Calculated properties

Task: estimate the DFT-HSE06 result for monoclinic Be$_2$Zn$_3$Te$_5$ (#5).
Answer: heat of formation -0.56 eV per atom